1. ZnBeO2 in Pmc21: r²SCAN net spin moment 0.00 μB per atom